A surface Sn atom (bonded to 5 O, and to O of the adsorbate; 2.0 Å below the adsorbate-free surface's top heavy atom) beside the adsorbed product of the step OH* + MeSO3H → O3SMe* + H2O on hydroxylated rutile SnO₂(110) with 4.7 terminal and 4.7 bridging OH per nm² (surface coverage 0.78 nm⁻²) was studied in HSE06 ΔSCF on r2SCAN+rVV10 geometries (remark: its lab check passed, but had no case like this; its calibration, in a metal, may not carry over; the product may have lower forms), where its BE(Sn 3d5/2) relative to E_vac of the surface prior to adsorption (single-line experimental calibration) equals 492.63 eV.